Calculated properties

- Al replacing Ga, with added F, close to the interface of the a-SiO₂/a-InGaZnO₄ heterostructure, model no. 2, depth in a-InGaZnO₄ = 6.4 Å, relative to interface 1: HSE06 hybrid DFT (remark: one site in one model; the passivant doesn't stay bonded at the defect) total spin moment in charge state 0 1 Bohr magnetons, Hirshfeld spin population of the most spin-polarized atom, O, charge state 0 0.61 Bohr magnetons
- an O vacancy with 2 Al in place of 2 Hf beside it near the interface of monoclinic HfO2(001) on amorphous SiO2, 0.7 Å into the monoclinic HfO2 from interface 1: HSE06 hybrid DFT (remark: one site in one model) total spin moment in charge state +1 1 Bohr magnetons, Hirshfeld spin population of the most spin-polarized atom, O, charge state +1 0.70 Bohr magnetons
- near-interface Si dangling bond with one Ge and two Si back-bonds under HfO₂/SiO₂ on Si-strained Si₀.₅Ge₀.₅(001), 0.6 Å beneath interface 1 in Si₀.₅Ge₀.₅, upper (001) Si₀.₅Ge₀.₅–SiO₂ interface: HSE06 hybrid DFT (remark: one site in one model) total spin moment in charge state 0 1 Bohr magnetons, nearest-neighbor distance of the Si atom, to Si, charge state 0 2.35 Å, intrinsic atomic orbital charge, Si atom, q = 0 -0.03 e, Hirshfeld spin population of the most spin-polarized atom, Si, charge state 0 0.58 Bohr magnetons
- an O vacancy near the interface of HfO2/SiO2 on Si(001), 1.1 Å into the amorphous HfO2 from interface 2, the first interface of SiO2 with HfO2, at a site bonded to 3 Hf: HSE06 hybrid DFT (remark: one site in one model) total spin moment in charge state 0 0.00 Bohr magnetons, smallest Hf-Hf interatomic distance across the vacant site (charge state 0) 3.27 Å
- near-interfacial V_O defect with one N atom added, a-Al₂O₃ on a-InGa₃Zn₂O₈, depth in a-InGa₃Zn₂O₈ = 4.9 Å, relative to interface 1: HSE06 hybrid DFT (remark: one site in one model) total spin moment in charge state +2 1 Bohr magnetons, shortest bond length of the N atom, to O, charge state +2 1.31 Å, intrinsic atomic orbital charge, N atom, q = +2 -0.32 e, Hirshfeld spin population of the most spin-polarized atom, N, charge state +2 0.53 Bohr magnetons
- H atom in an interstitial position near the boundary between monoclinic ZrO₂(001) and amorphous SiO₂, d = 6.3 Å from interface 1 into a-SiO₂, bonding: 1 O (q = +1), 1 Si (q = -1): HSE06 hybrid DFT (remark: one site in one model) total spin moment in charge state 0 1 Bohr magnetons, intrinsic atomic orbital charge, H atom, q = 0 0.01 e, Hirshfeld spin population of the most spin-polarized atom, H, charge state 0 0.84 Bohr magnetons
- a Si dangling bond (backed by three N) with P in place of the Si near the interface of SiO2 on Si3N4, 2.0 Å into the amorphous Si3N4 from interface 1: HSE06 hybrid DFT (remark: one site in one model) total spin moment in charge state 0 0.00 Bohr magnetons, shortest bond length of the P atom, to N, charge state 0 1.703 Å, intrinsic atomic orbital charge, P atom, q = 0 0.99 e
- an O vacancy near the interface of amorphous Al2O3 on β-Ga2O3(-201), 1.0 Å into the amorphous Al2O3 from interface 2, at a site bonded to 3 Al: HSE06 hybrid DFT (remark: one site in one model) total spin moment in charge state +2 0.00 Bohr magnetons, smallest Al-Al interatomic distance across the vacant site (charge state +2) 3.38 Å
- Si vacancy near the interface of SiO2 on 4H-SiC(11-20), 0.7 Å into the 4H-SiC from interface 2, at a site bonded to 3 C + 1 O: HSE06 hybrid DFT (remark: one site in one model; the defect moves or rebonds away from this site) total spin moment in charge state -1 1 Bohr magnetons, shortest distance between neighbouring atoms across the vacancy, O-C, charge state -1 1.41 Å, Hirshfeld spin population of the most spin-polarized atom, C, charge state -1 0.54 Bohr magnetons
- an O vacancy with added NH near the interface of amorphous Al2O3 on amorphous InGaZnO4, 0.4 Å into the amorphous Al2O3 from interface 2: HSE06 hybrid DFT (remark: one site in one model; the passivant doesn't stay bonded at the defect) total spin moment in charge state +3 1 Bohr magnetons, Hirshfeld spin population of the most spin-polarized atom, N, charge state +3 0.62 Bohr magnetons
- oxygen interstitial close to the amorphous Al₂O₃/amorphous InGaZn₄O₇ interface, distance to interface 2 = 2.3 Å, in a-Al₂O₃, CN(Al) = 3 at q = 0, CN(Al) = 3 at q = -2: HSE06 hybrid DFT (remark: one site in one model; the defect moves or rebonds away from this site) total spin moment in charge state -2 0.00 Bohr magnetons, shortest bond length of the O atom, to Al, charge state -2 1.729 Å, intrinsic atomic orbital charge, O atom, q = -2 -0.91 e
- missing N atom near the interface of a Si₃N₄ film on Si(111), site in the amorphous Si₃N₄ film, 3.6 Å off interface 2, CN = 3 (Si): HSE06 hybrid DFT (remark: one site in one model; the carrier is trapped on other atoms nearby) total spin moment in charge state 0 1 Bohr magnetons, smallest Si-Si interatomic distance across the vacant site (charge state 0) 2.58 Å, Hirshfeld spin population of the most spin-polarized atom, Si, charge state 0 0.43 Bohr magnetons